First-principles data

Compound  Symmetry  Functional  Result
CoMn2O5(OH)  #31  r2SCAN+rVV10  largest atomic magnetic moment 2.36 Bohr magnetons; volume magnetization μ0M 0.00 T; min(E_non-FM) − EFM -23 meV per magnetic atom
Rb2Co3Pd14  #166  r²SCAN  D_calc 9.47 g cm⁻³; energy above the lowest-energy combination of other phases 98 meV/atom; cohesive energy Ec 3.77 eV atom⁻¹; N(EF) 0.65 per eV per atom